Simulation summary

[DFT-PBEsol] tetragonal MnIr₄CuGa₂ [#123]: DOS near EF (about ±0.4 eV) = 0.624 states/eV per atom, maximum atom-resolved spin moment = 3.053 Bohr magnetons
[DFT-r2SCAN] hexagonal HfMo₆P₄ [#187]: DOS near EF (about ±0.4 eV) = 0.624 states/eV per atom
[AM05] tetragonal TiRuPtZn [#119], fixed TiCoPtZn cell: DOS near EF (about ±0.4 eV) = 0.182 states/eV per atom
[DFT-PBEsol] monoclinic Sr₄MgZn₃Ge₄ [#12]: DOS near EF (about ±0.4 eV) = 0.240 states/eV per atom, Hill-averaged shear modulus GH = 35.54 GPa, Young's modulus (Voigt–Reuss–Hill average) = 85.00 GPa, ω_max(Γ) of the simulation cell = 312.9 cm^-1, energy difference ΔE with respect to the Imm2 ordered configuration = -0.364 meV/atom, polycrystalline Poisson's ratio ν (Hill average) = 0.196
[PBEsol+SOC] rhombohedral Mg₂In₃MnS₈ [#166]: DOS near EF (about ±0.4 eV) = 0.151 states/eV per atom, maximum atom-resolved spin moment = 3.741 Bohr magnetons, largest orbital moment magnitude on any atom = 0.000 Bohr magnetons
[DFT-PBEsol] tetragonal RuCuZn₂ [#123]: DOS near EF (about ±0.4 eV) = 0.595 states/eV per atom, energy difference ΔE with respect to the Fm3̄m ordered configuration = 7.705 meV/atom
[HISS] In7Pb5 [Pmm2], +0.75% biaxial strain in the (001) plane: DOS near EF (about ±0.4 eV) = 0.405 states/eV per atom, half-trace of the in-plane stress tensor (compression negative) = 0.359 GPa
[AM05] CoPt3 [C2/m], spins up-down-up-down: DOS near EF (about ±0.4 eV) = 1.521 states/eV per atom, maximum atom-resolved spin moment = 1.726 Bohr magnetons, total energy relative to the calculation initialised with parallel magnetic moments = 229.3 meV per Co atom [observed: CoPt3 (Cu3Au type, Pm-3m): ordered moment 1.64 μB (for Co, atomically ordered)]
[DFT-HSE06] MnIrCoAl [F-43m]: DOS near EF (about ±0.4 eV) = 0.443 states/eV per atom, DOS spin polarization near EF = -39.42 %, maximum atom-resolved spin moment = 3.820 Bohr magnetons
[DFT-r2SCAN] tetragonal YLu₅Ru₄Ni₂ [#139], 1.5 GPa: DOS near EF (about ±0.4 eV) = 0.481 states/eV per atom
[WC] monoclinic Ni₂Cu₄SnBi₇ [#6]: DOS near EF (about ±0.4 eV) = 0.452 states/eV per atom
[BEEF-vdW] Pu2InSi [P4/mmm] (remark: not the ground state): DOS near EF (about ±0.4 eV) = 2.412 states/eV per atom, maximum atom-resolved spin moment = 5.493 Bohr magnetons
[DFT-PBEsol] orthorhombic SrCoIn [#62], fixed SrIrIn cell: DOS near EF (about ±0.4 eV) = 1.191 states/eV per atom, Hill-averaged shear modulus GH = 20.17 GPa, Young's modulus (Voigt–Reuss–Hill average) = 52.78 GPa, polycrystalline Poisson's ratio ν (Hill average) = 0.308, vL (polycrystal) = 3.410 km/s, transverse acoustic velocity vT in polycrystalline form = 1.796 km/s
[v2-sregTM] orthorhombic LaSe₅ [#63]: DOS near EF (about ±0.4 eV) = 0.443 states/eV per atom
[DFT (LDA)] orthorhombic RuW₃Ni₂Ag₂Al₈ [#69], fixed RuW₃Ni₂Cu₂Al₈ cell: DOS near EF (about ±0.4 eV) = 0.433 states/eV per atom
[DFT-HSE06] Pt12AlSi3 [P4/mmm]: DOS near EF (about ±0.4 eV) = 0.295 states/eV per atom